Simulation summary

formula & space group & case & experiment & method & remark & result \\
\hline
low-density a-InGaZnO$_{4}$ (ρ = 5.24 g/cm³) & - & Ga atom (bonded to 4 O; 3.52 Å from the defect) at an O vacancy holding one H (charge +1; as H on metal; the missing O was bonded to 1 In, 1 Ga and 1 Zn; nearest metals Ga at 1.6 Å, Zn at 2.1 Å, In at 2.5 Å, Zn at 3.0 Å and In at 3.6 Å) & - & r2SCAN meta-GGA & not checked against measurements; a learned potential made the glass; without the cell's charged background, about 0.2 eV higher per unit of positive charge; with the core hole its sign may differ & initial-state gallium 1s core-electron binding energy minus its mean value in the film without defects 0.22 eV; initial-state Ga 1s core-level shift (CLS) from the same atom's binding energy in the pristine structure 0.10 eV \\
amorphous In-Ga-Zn-O (In:Ga:Zn = 2:1:1) & - & O atom (bonded to 3 In at 2.07 to 2.15 Å), defect-free, quenched sample 1 & - & r²SCAN with semicore states & such values missed their lab check; a learned potential made the glass; the sign means little, as η is near 1 & C_Q(¹⁷O) -5.13 MHz \\
bilayer of MoSSe (Se-Mo-S from the bottom) on MoSe2 midway between AbA BcB and AbA CaC stacking & - & sites lettered from the bottom, anions in capitals, strained to a common lattice & - & rev-vdW-DF2 in Quantum ESPRESSO on VASP's geometries & not checked against measurements; sensitive to the choice of valence shells & energy relative to AbA BcB stacking 13.17 meV per unit cell \\
the aqueous cleavage of the Si-C bond of Si(OH)F2-CH2SiH3 (a cluster model of SiC or SiCO) by water & - & 3 further explicit waters, in pure water, associative path & - & DLPNO-CCSD(T)/CBS//B3LYP-D4 plus ωB97M-V/SMD solvation & this method missed its lab check & Gibbs free energy of the reactant complex relative to the separated reactants at 25 °C 15.3 kJ/mol; Gibbs free energy change for forming the intermediate adduct from the separated reactants at 25 °C 38.6 kJ/mol; second transition-state free energy at 25 °C for silicon–carbon bond cleavage with 2 hydrogen transfers, referenced to infinitely separated reactants 174.1 kJ/mol; G(product complex) − G(separated reactants) at 25 °C -64.3 kJ/mol \\
zinc-blende ZnSe & F-43m & B on Zn's site & ZnSe (F-43m): defect level below the conduction band = 25.6 meV (for B, donor) & HSE06 + a hydrogenic model with r²SCAN's band mass & not converged with the cell's size; the host's gap may be too narrow; this method missed its lab check & (+/0) charge transition level above the VBM 2.40 eV; (+/0) charge transition level below the CBM 0.02 eV \\
amorphous In-Ga-Zn-O (In:Ga:Zn = 5:1:3) & - & O atom (bonded to 3 In and 1 Zn at 1.98 to 2.26 Å), defect-free, quenched sample 4 & - & r²SCAN with semicore states & such values missed their lab check; a learned potential made the glass & C_Q(¹⁷O) 2.38 MHz \\
borophosphosilicate glass with three B and two P to 14 Si (modelled as Si28B6P4O75) & - & reaction P-O + HF → P-F + H-O of one molecule with one P-O bond, at one 1.56 Å bond picked as typical, with the attacked P bonded to 4 O, and the leaving O to 1 P and 1 Si at an angle of 151° to the bond & - & r²SCAN+rVV10 & this method missed its lab check on reaction energies; the glass is a bond-switching model & reaction energy ΔE referenced to the isolated molecule and the bare glass, negative if favorable -0.44 eV \\
4H-SiC & P6$_{3}$mc, #186 & pair made of a carbon-site vacancy and arsenic at the silicon position, in its lowest form at each charge & - & HSE06 hybrid DFT & it may have changed its form; not checked against measurements & ε(0/-1) − E$_{VBM}$ at +2% biaxial (001) strain 1.982 eV \\